According to HSE06, BaGa2In2O7 [R32, no. 155] has a density of 4.255 g/cc, a mean NN distance of 1.928 Å, an a of 5.798 Å, a c-axis lattice parameter of 24.87 Å and an average of the 3 shortest interatomic distances from the In site of 1.982 Å.

According to HSE06+D3, Pb4H6Cl10Si4 [P-1, no. 2] has a density of 3.231 g/cc, a mean NN distance of 1.926 Å, an a of 6.984 Å, a lattice constant b of 9.768 Å, a c-axis lattice parameter of 10.15 Å and an average distance from the Pb site to its first coordination shell of 1.759 Å.

According to r2SCAN, BaZnGa2 [Cmcm, no. 63] has a density of 5.881 g/cc, a mean NN distance of 2.806 Å, an a of 4.233 Å, a lattice constant b of 12.81 Å, a c-axis lattice parameter of 7.125 Å and an average of the 6 shortest interatomic distances from the Zn site of 2.601 Å.

At the PBEsol level, ZrRuCoGa [P4/nmm, no. 129] shows a density of 9.376 g/cc and a mean NN distance of 2.624 Å.

According to PBEsol, Mn4Ni [I4/m, no. 87] has a density of 8.973 g/cc, a mean NN distance of 2.399 Å, an a of 5.417 Å, a c-axis lattice parameter of 3.511 Å and an average of the 8 shortest interatomic distances from the Mn site of 2.427 Å.

According to r2SCAN, Zn2Cd2S2SeTe [Ama2, no. 40] has a density of 5.120 g/cc, a mean NN distance of 2.464 Å, an a of 8.247 Å, a lattice constant b of 8.304 Å and a c-axis lattice parameter of 11.86 Å.

At the PBEsol level, TaMnPd2 [I4/mmm] (remark: not the ground state) shows a density of 12.87 g/cc, a mean NN distance of 2.702 Å, an a of 3.822 Å, a c-axis lattice parameter of 7.930 Å and an average of the 12 shortest interatomic distances from the Pd site of 2.737 Å.

At the r2SCAN level, BiBr2I [P63/mmc, no. 194] shows a density of 5.937 g/cc, a mean NN distance of 3.150 Å, an a of 3.800 Å, a c-axis lattice parameter of 22.18 Å and an average of the 6 shortest interatomic distances from the Bi site of 3.066 Å.

According to r2SCAN, AgPbI3 [Cmcm, no. 63] has a density of 6.264 g/cc, a mean NN distance of 3.116 Å, an a of 4.325 Å, a lattice constant b of 14.49 Å, a c-axis lattice parameter of 11.77 Å and an average of the 8 shortest interatomic distances from the Ag site of 3.432 Å.

According to r2SCAN, Zn2HfPbO6 [R3, no. 146] has a density of 8.558 g/cc, a mean NN distance of 2.025 Å, an a of 5.351 Å, a c-axis lattice parameter of 28.75 Å and an average of the 6 shortest interatomic distances from the Pb site of 2.180 Å.

At the r2SCAN level, Li2Sn3GeTe6 [C2/m] shows a density of 5.950 g/cc, a mean NN distance of 2.988 Å, an a of 18.75 Å, a lattice constant b of 4.279 Å, a c-axis lattice parameter of 8.647 Å and a lattice parameter β (conventional cell) of 103.5 deg.

According to PBEsol, Ca2TaHfO6 [R3] has a density of 7.066 g/cc, a mean NN distance of 2.087 Å, an a of 5.599 Å, a c-axis lattice parameter of 13.91 Å and an average of the 6 shortest interatomic distances from the Hf site of 2.080 Å.

At the r2SCAN level, RhCu [I41/amd, no. 141] shows a density of 10.81 g/cc, a mean NN distance of 2.623 Å, an a of 3.709 Å, a c-axis lattice parameter of 7.437 Å and an average of the 12 shortest interatomic distances from the Cu site of 2.625 Å.

According to PBEsol, Zr4FeN2 [Cmcm, no. 63] (AFM, alternating (001) planes) has a density of 7.301 g/cc and a mean NN distance of 2.293 Å.

At the HSE06 level, Ba2Al2O5 [P4/mmm, no. 123] shows a density of 5.699 g/cc, a mean NN distance of 2.066 Å, an a of 3.827 Å, a c-axis lattice parameter of 8.128 Å and an average of the 5 shortest interatomic distances from the Al site of 1.916 Å.

At the r2SCAN level, In4GaB2P7 [Imm2, no. 44] shows a density of 4.494 g/cc, a mean NN distance of 2.259 Å, an a of 3.814 Å, a lattice constant b of 27.26 Å, a c-axis lattice parameter of 5.455 Å and an average distance from the P site to its first coordination shell of 2.330 Å.